Calculations on IrPd3Zn4 (P4/mmm, #123) with DFT-PBEsol yield a calculated band gap of 0.00 eV.
Calculations on WCu2Al (P4mm) with DFT-r2SCAN yield a phonon-limited resistivity at 300 K of 15.4 μΩ cm.
With DFT-PBEsol, we obtain for TiW2C2 (Immm, #71) a formation energy of -0.38 eV/atom.
Calculations on SrMg2InZn (I4mm) with PET-OMAD-S (machine-learned potential) yield a bulk modulus of 37 GPa.